Computed values

(O2)_i in amorphous In–Ga–Zn–O (In:Ga:Zn = 2:1:2), charge -1, as a superoxide ion, with O bonded to Zn at 2.19 Å, Ga at 2.30 Å, and O bonded to In at 2.33 Å, Zn at 2.42 Å by r²SCAN (remark: a learned potential made the glass) → interatomic distance in the O–O bond 1.330 Å, highest defect-mode frequency in the harmonic, fixed-host approximation 1122 cm-1, average net Bader charge on that O -0.43 e
(O2)_i in amorphous In–Ga–Zn–O (In:Ga:Zn = 2:1:1), charge -2, as a peroxide ion, with O bonded to Zn at 2.21 Å, In at 2.25 Å, and O bonded to Zn at 2.04 Å, In at 2.13 Å, In at 2.24 Å by r²SCAN (remark: a learned potential made the glass) → interatomic distance in the O–O bond 1.467 Å, highest defect-mode frequency in the harmonic, fixed-host approximation 902 cm-1, average net Bader charge on that O -0.71 e